First-principles data

formula  system  theory  remark  result
amorphous In-Ga-Zn-O (In:Ga:Zn = 10:1:1)  hydroxyl's H at interstitial H (charge -1; with two electrons trapped on metals)  LAK on r2SCAN geometries  such values missed their lab check, which had only other elements; a learned potential made the glass; most sites may ionize in a larger cell; some sites aren't minima in HSE06; most sites include a lasting rearrangement of the glass; most sites are probably less stable than at charge +1  size of the quadrupole coupling C_Q of ²H (mean over the 7 sites where its O is bonded to 3 In) 0.258 MHz
gas-phase reaction Ba(dmae)2 → Ba(dmae) + dmae  dmae: 2-dimethylaminoethoxo  PBE0-D3(BJ)  -  R(Ba-O_LG) in the reactant, LG = leaving group 2.341 Å; R(Ba-N_LG) in the reactant, LG = leaving group 2.878 Å; Σ(Wiberg-Mayer bond orders) to the leaving ligand 0.37; q_Bader(LG), reactant (LG = leaving group) -0.77 e; electronic bond dissociation energy without fragment relaxation 446 kJ mol⁻¹